Crystal & Symmetry & System & Method & Remark & Result \\
\hline
tetragonal Ca₄BiSbO & #107 & mobile holes (h⁺) & HSE06 with spin–orbit coupling & - & S (900 K, doping 1e+18 cm⁻³) 552 μV K⁻¹; S (900 K, doping 1e+19 cm⁻³) 358 μV K⁻¹; S (900 K, doping 1e+20 cm⁻³) 181 μV K⁻¹; S (900 K, doping 1e+21 cm⁻³) 56 μV K⁻¹ \\
orthorhombic zinc selenite (ZnSeO₃) & #62 & mobile holes (h⁺) & HSE06 with spin–orbit coupling & - & S (900 K, doping 1e+18 cm⁻³) 803 μV K⁻¹; S (900 K, doping 1e+19 cm⁻³) 604 μV K⁻¹; S (900 K, doping 1e+20 cm⁻³) 407 μV K⁻¹; S (900 K, doping 1e+21 cm⁻³) 216 μV K⁻¹ \\
orthorhombic Cd₂BeO₃ & #36 & mobile holes (h⁺) & r2SCAN with spin–orbit coupling & The undoped crystal's own electrons and holes change the coefficient by 10 μV/K or more up to 10¹⁸ per cm³ at 900 K, and the second set's often at heavier doping and lower temperature too. Those values hang on the gap, and on giving electrons and holes the same relaxation time. r2SCAN usually makes a gap too narrow. HSE06 gives these bands a gap of 2.15 eV & S (900 K, doping 1e+18 cm⁻³) 747 μV K⁻¹; S (900 K, doping 1e+19 cm⁻³) 604 μV K⁻¹; S (900 K, doping 1e+20 cm⁻³) 407 μV K⁻¹; S (900 K, doping 1e+21 cm⁻³) 211 μV K⁻¹ \\
cubic SrMgNiH₄ & #198 & mobile holes (h⁺) & r2SCAN with spin–orbit coupling & - & S (900 K, doping 1e+18 cm⁻³) 840 μV K⁻¹; S (900 K, doping 1e+19 cm⁻³) 642 μV K⁻¹; S (900 K, doping 1e+20 cm⁻³) 444 μV K⁻¹; S (900 K, doping 1e+21 cm⁻³) 245 μV K⁻¹ \\
hexagonal lead telluride (PbTe) & #194 & mobile holes (h⁺) & r2SCAN with spin–orbit coupling & The undoped crystal's own electrons and holes change the coefficient by 10 μV/K or more up to 10²⁰ per cm³ at 300 K, up to 10²¹ at 600 K and up to 10²¹ at 900 K, and the second set's often at heavier doping and lower temperature too. Those values hang on the overlap, and on giving electrons and holes the same relaxation time. r2SCAN can close a real gap. HSE06 gives these bands no gap & S (900 K, doping 1e+18 cm⁻³) 2 μV K⁻¹; S (900 K, doping 1e+19 cm⁻³) 7 μV K⁻¹; S (900 K, doping 1e+20 cm⁻³) 53 μV K⁻¹; S (900 K, doping 1e+21 cm⁻³) 141 μV K⁻¹ \\
monoclinic Sb₂OSe₂ & #12 & mobile holes (h⁺) & r2SCAN with spin–orbit coupling & The undoped crystal's own electrons and holes change the coefficient by 10 μV/K or more up to 10¹⁹ per cm³ at 900 K, and the second set's often at heavier doping and lower temperature too. Those values, of which some even have their sign reversed, hang on the gap, and on giving electrons and holes the same relaxation time. r2SCAN usually makes a gap too narrow. HSE06 gives these bands a gap of 1.35 eV & S (900 K, doping 1e+18 cm⁻³) -125 μV K⁻¹; S (900 K, doping 1e+19 cm⁻³) 560 μV K⁻¹; S (900 K, doping 1e+20 cm⁻³) 397 μV K⁻¹; S (900 K, doping 1e+21 cm⁻³) 200 μV K⁻¹ \\
tetragonal CdZnS₂ & #122 & CB electrons & HSE06 with spin–orbit coupling & - & S (900 K, doping 1e+18 cm⁻³) -425 μV K⁻¹; S (900 K, doping 1e+19 cm⁻³) -234 μV K⁻¹; S (900 K, doping 1e+20 cm⁻³) -85 μV K⁻¹ \\
tetragonal CdSb₂ & #98 & mobile holes (h⁺) & HSE06 with spin–orbit coupling & - & S (900 K, doping 1e+18 cm⁻³) -90 μV K⁻¹; S (900 K, doping 1e+19 cm⁻³) 210 μV K⁻¹; S (900 K, doping 1e+20 cm⁻³) 315 μV K⁻¹; S (900 K, doping 1e+21 cm⁻³) 142 μV K⁻¹ \\
triclinic ZnGa₂Te₃S & #1 & mobile holes (h⁺) & HSE06 with spin–orbit coupling & - & S (900 K, doping 1e+18 cm⁻³) 644 μV K⁻¹; S (900 K, doping 1e+19 cm⁻³) 448 μV K⁻¹; S (900 K, doping 1e+20 cm⁻³) 265 μV K⁻¹; S (900 K, doping 1e+21 cm⁻³) 125 μV K⁻¹ \\
monoclinic ZnBe₂Te₃ & #9 & CB electrons & r2SCAN with spin–orbit coupling & - & S (900 K, doping 1e+18 cm⁻³) -678 μV K⁻¹; S (900 K, doping 1e+19 cm⁻³) -480 μV K⁻¹; S (900 K, doping 1e+20 cm⁻³) -287 μV K⁻¹; S (900 K, doping 1e+21 cm⁻³) -126 μV K⁻¹ \\
monoclinic PbCdOCl₂ & #14 & mobile holes (h⁺) & r2SCAN with spin–orbit coupling & - & S (900 K, doping 1e+18 cm⁻³) 776 μV K⁻¹; S (900 K, doping 1e+19 cm⁻³) 578 μV K⁻¹; S (900 K, doping 1e+20 cm⁻³) 380 μV K⁻¹; S (900 K, doping 1e+21 cm⁻³) 185 μV K⁻¹ \\
Li5NBr2 & Immm & electrons & r2SCAN with spin–orbit coupling & - & S (900 K, doping 1e+18 cm⁻³) -518 μV K⁻¹; S (900 K, doping 1e+19 cm⁻³) -322 μV K⁻¹; S (900 K, doping 1e+20 cm⁻³) -150 μV K⁻¹ \\
HgCd4Te5 & R3m & holes & HSE06 with spin–orbit coupling & - & S (900 K, doping 1e+18 cm⁻³) 469 μV K⁻¹; S (900 K, doping 1e+19 cm⁻³) 368 μV K⁻¹; S (900 K, doping 1e+20 cm⁻³) 186 μV K⁻¹; S (900 K, doping 1e+21 cm⁻³) 76 μV K⁻¹ \\
rhombohedral RbLuSe₂ & #166 & CB electrons & HSE06 with spin–orbit coupling & - & S (900 K, doping 1e+18 cm⁻³) -665 μV K⁻¹; S (900 K, doping 1e+19 cm⁻³) -467 μV K⁻¹; S (900 K, doping 1e+20 cm⁻³) -273 μV K⁻¹; S (900 K, doping 1e+21 cm⁻³) -108 μV K⁻¹ \\
orthorhombic perovskite sodium magnesium hydride & - & mobile holes (h⁺) & r2SCAN with spin–orbit coupling & - & S (900 K, doping 1e+18 cm⁻³) 740 μV K⁻¹; S (900 K, doping 1e+19 cm⁻³) 542 μV K⁻¹; S (900 K, doping 1e+20 cm⁻³) 349 μV K⁻¹; S (900 K, doping 1e+21 cm⁻³) 182 μV K⁻¹ \\
triclinic Hf₇TiO₁₆ & #2 & mobile holes (h⁺) & HSE06 & - & S (900 K, doping 1e+18 cm⁻³) 770 μV K⁻¹; S (900 K, doping 1e+19 cm⁻³) 571 μV K⁻¹; S (900 K, doping 1e+20 cm⁻³) 373 μV K⁻¹; S (900 K, doping 1e+21 cm⁻³) 174 μV K⁻¹ \\
BaAu2GeSe2S2 & C2 & holes & HSE06 with spin–orbit coupling & - & S (900 K, doping 1e+18 cm⁻³) 554 μV K⁻¹; S (900 K, doping 1e+19 cm⁻³) 357 μV K⁻¹; S (900 K, doping 1e+20 cm⁻³) 172 μV K⁻¹ \\
monoclinic BaPt(SO₄)₂ & #12 & CB electrons & HSE06 with spin–orbit coupling & - & S (900 K, doping 1e+18 cm⁻³) -775 μV K⁻¹; S (900 K, doping 1e+19 cm⁻³) -577 μV K⁻¹; S (900 K, doping 1e+20 cm⁻³) -378 μV K⁻¹; S (900 K, doping 1e+21 cm⁻³) -172 μV K⁻¹ \\
tetragonal dicalcium magnesium disilicate (Ca₂MgSi₂O₇) & #113 & mobile holes (h⁺) & HSE06 with spin–orbit coupling & - & S (900 K, doping 1e+18 cm⁻³) 856 μV K⁻¹; S (900 K, doping 1e+19 cm⁻³) 657 μV K⁻¹; S (900 K, doping 1e+20 cm⁻³) 459 μV K⁻¹; S (900 K, doping 1e+21 cm⁻³) 260 μV K⁻¹ \\
monoclinic LiErO₂ & #14 & CB electrons & HSE06 & - & S (900 K, doping 1e+18 cm⁻³) -537 μV K⁻¹; S (900 K, doping 1e+19 cm⁻³) -341 μV K⁻¹; S (900 K, doping 1e+20 cm⁻³) -158 μV K⁻¹ \\
rock-salt YSb & Fm-3m & holes & r2SCAN with spin–orbit coupling & The undoped crystal's own electrons and holes change the coefficient by 10 μV/K or more up to 10²¹ per cm³ at 300 K, up to 10²¹ at 600 K and up to 10²¹ at 900 K, and the second set's often at heavier doping and lower temperature too. Those values, of which some even have their sign reversed, hang on the overlap, and on giving electrons and holes the same relaxation time. r2SCAN can close a real gap. HSE06 gives these bands no gap & S (900 K, doping 1e+18 cm⁻³) -21 μV K⁻¹; S (900 K, doping 1e+19 cm⁻³) -21 μV K⁻¹; S (900 K, doping 1e+20 cm⁻³) -19 μV K⁻¹; S (900 K, doping 1e+21 cm⁻³) 14 μV K⁻¹ \\
orthorhombic CuGeON & #26 & mobile holes (h⁺) & HSE06 with spin–orbit coupling & - & S (900 K, doping 1e+18 cm⁻³) 680 μV K⁻¹; S (900 K, doping 1e+19 cm⁻³) 482 μV K⁻¹; S (900 K, doping 1e+20 cm⁻³) 285 μV K⁻¹; S (900 K, doping 1e+21 cm⁻³) 101 μV K⁻¹ \\
triclinic PdAu₂F₆ & #2 & CB electrons & HSE06 with spin–orbit coupling & - & S (900 K, doping 1e+18 cm⁻³) -756 μV K⁻¹; S (900 K, doping 1e+19 cm⁻³) -558 μV K⁻¹; S (900 K, doping 1e+20 cm⁻³) -360 μV K⁻¹; S (900 K, doping 1e+21 cm⁻³) -165 μV K⁻¹ \\
Sr2Zr7O16 & R-3 & holes & r2SCAN with spin–orbit coupling & - & S (900 K, doping 1e+18 cm⁻³) 775 μV K⁻¹; S (900 K, doping 1e+19 cm⁻³) 577 μV K⁻¹; S (900 K, doping 1e+20 cm⁻³) 379 μV K⁻¹; S (900 K, doping 1e+21 cm⁻³) 189 μV K⁻¹ \\